DFT results

According to PBE, Cu2Sb-type dimanganese antimonide (+1.5% strain applied along the [001] axis) has an average Poisson strain of -0.309 %.
According to PBE, beta-iron monoboride ((001) plane strained biaxially by +2%) has a magnetic moment of 0.60 μB per atom. Experiment gives unstrained FeB (FeB type, Pnma) a saturation moment per atom of 0.56 μB (bulk magnetic measurements).